Simulation summary

Compound	Symmetry	System	Functional	Remark	Defect site energy at a distance of 0.4 Å from the central plane of the fault in the anion-face direction (coordination: 4 Ga, 6 As) [eV]	Relative energy of the site coordinated by 4 As, 0.4 Å from the fault centre towards the cation-terminated face [eV]	Defect site energy at a distance of 3.3 Å from the central plane of the fault in the anion-face direction (coordination: 3 As, 3 Ga) [eV]	Defect site energy at a distance of 4.9 Å from the central plane of the fault in the cation-face direction (coordination: 3 As, 3 Ga) [eV]	Relative defect energy ΔE at a site neighbouring 4 As, 6.2 Å from the fault mid-plane on the anion-face side [eV]	Defect site energy at a distance of 10.2 Å from the central plane of the fault in the anion-face direction (coordination: 4 Ga, 6 As) [eV]
GaAs	#216	Li_i at the (111) ESF, charge +1, relative to its lowest site in the bulk on the polar fault's lower-energy side	r2SCAN (VASP)	not checked against measurements; uncertain by about 0.005 eV from the potential step across the fault	0.111	-0.021	-0.013	0.523	-0.009	0.143